Calculated properties

compound, symmetry, system, theory, electronic density of states near the Fermi level (within about 0.4 eV) [states/eV per atom]
As2BiSeY4, P2/m, "point defect Ta_{Y} (next to 3 As, 2 Bi and 1 Se), 1 in 16", DFT-PBEsol, 0.317